| crystal | symmetry | case | method | remark | result |
|---|---|---|---|---|---|
| WTaMoCo5 | No. 8 | same cell size and shape as WTaMoRu5 | HSE06 | doubtful | mean density of states in a window of roughly ±0.2 eV centred on EF 0.335 states/eV per atom; spin polarisation of the electronic states near the Fermi level 48.17 %; highest spin magnetic moment among all atomic sites 2.310 μB |
| ordered CaAuAs0.5Sb0.5 | No. 156 | +2% (0001) biaxial strain | HSE06 | - | mean density of states in a window of roughly ±0.2 eV centred on EF 0.036 states/eV per atom |
| Hf2In2C | No. 166 | - | HSE06 | - | mean density of states in a window of roughly ±0.2 eV centred on EF 0.285 states/eV per atom |
| ordered Hf0.8Zr0.2Ir | No. 123 | - | r2SCAN | - | mean density of states in a window of roughly ±0.2 eV centred on EF 0.653 states/eV per atom |